DFT results

crystal	space group	case	theory	remark	isotropic ³¹P hyperfine coupling a [MHz]	axial ³¹P hyperfine coupling b (A∥ = a + 2b) [MHz]
zinc-blende GaP	F-43m	Au on Ga's site, charge -1, spin 1/2, about Cs symmetry, nucleus: P with 3 Ga at 2.31 to 2.35 Å and 1 Au at 2.40 Å, 3.85 Å from the atom with the most spin, mean of 2 alike	PBEsol on HSE06 geometries	the isotropic part lacks core polarization; in a test radical the isotropic part was over 25% off the all-electron value	43.7	27.3